Calculated properties

compound & space group & method & result \\
\hline
BaTa(PO$_{4}$)$_{2}$ & C2/m & HSE06 & calculated E$_{gap}$ 2.11 eV \\
V$_{2}$FeB$_{2}$ & Immm & r2SCAN & σ$_{abs}$/V for a small spherical nanoparticle in water at λ = 400–700 nm 12 μm²/μm³; σ$_{abs}$/V for a small spherical nanoparticle in water at λ = 700–1350 nm 4.4 μm²/μm³ \\
ScRhSb & Pnma & r2SCAN & reflectance at 450 nm 44 %; reflectance at 550 nm 45 %; reflectance at 633 nm 43 %; reflectance at 650 nm 43 % \\
Ba$_{4}$PbAt$_{4}$ & C2/m & r2SCAN+rVV10 & average volume per atom 50.5 Å^3/atom \\